Computed values

When ZrNi2Cu (I4/mmm) is calculated with EAM (force field), the lowest ω_opt(Γ) (< 0 if imaginary) is 168.4 cm-1.
We ran GGA-PBEsol on ordered Sr2.5Ca0.5Zn2 (P4/mmm) and found that its lowest ω_opt(Γ) (< 0 if imaginary) is 31.44 cm-1.
When Ba2SrZn (P4mm) is calculated with MACE-MPA-0 (machine-learned potential), the lowest ω_opt(Γ) (< 0 if imaginary) is 40.00 cm-1.
We ran SevenNet-0 (machine-learned potential) on WVO4 (Pmn21) (remark: doubtful: it relaxed to a cell whose proportions differ from the given one's by over 8%) and found that its lowest ω_opt(Γ) (< 0 if imaginary) is 63.91 cm-1.